Simulation summary

| crystal | symmetry | method | result |
|---|---|---|---|
| Mn4GaSnC2 | P-6m2 | r2SCAN | V_zz at the Ga nucleus -10.1 ×10²¹ V/m²; EFG asymmetry (Ga) 0.00; magnitude of C_Q(Ga) 41.9 MHz; highest Ga NQR frequency 20.9 MHz; V_zz at the Sn nucleus -15.1 ×10²¹ V/m²; EFG asymmetry (Sn) 0.00 |
| SnRaNa2S4 | I-42m | r²SCAN+rVV10 | electron effective mass for density of states calculations 0.35 mₑ; conduction band effective density of states N_c at 300 K 5.2e+18 cm^-3; energy of the next conduction band above the lowest one 1.20 eV; effective mass of a hole (m*_h) 1.4 mₑ; hole DOS effective mass 2.0 mₑ; N_V (300 K) 6.8e+19 cm^-3 |